| formula | theory | remark | high-frequency dielectric constant | total static dielectric constant |
|---|---|---|---|---|
| amorphous silicon germanium oxide (Ge/(Si+Ge) = 0.3) | r²SCAN+rVV10 | a learned potential made the glass; the cells have voids | 2.30 | 4.40 |
| amorphous indium zinc germanium oxide (Zn/(In+Zn+Ge) = 0.13, Ge/(In+Zn+Ge) = 0.1) | r²SCAN+rVV10 | a learned potential made the glass | 4.34 | 15.6 |
| a-AlZrLaO<sub>x</sub> (Al:Zr:La = 48:31:21) | r²SCAN+rVV10 | a learned potential made the glass | 3.73 | 16.8 |
| amorphous titanium bismuth silicon oxide (Bi/(Ti+Bi+Si) = 0.08, Si/(Ti+Bi+Si) = 0.07) | r²SCAN+rVV10 | a learned potential made the glass | 5.28 | 29.0 |
| amorphous zirconium scandium oxide (Sc/(Zr+Sc) = 0.06) | r²SCAN+rVV10 | a learned potential made the glass | 4.73 | 24.0 |
| a-Sn0.63Ge0.27Zn0.1O1.9 | r²SCAN+rVV10 | a learned potential made the glass | 4.07 | 14.3 |
| a-Si-B-O-N (cation ratio Si:B = 79:21, N/(N+O) = 0.2) | r²SCAN+rVV10 | a learned potential made the glass; the cells have voids | 2.41 | 4.36 |
| amorphous zinc aluminum oxide (Al/(Zn+Al) = 0.21) | r²SCAN+rVV10 | a learned potential made the glass | 3.70 | 11.0 |